Calculated properties

According to r²SCAN, K$_{2}$(H$_{2}$O$_{2}$)(C$_{2}$O$_{4}$) [C2/c, no. 15] has a volume of 12.4 Å³/atom.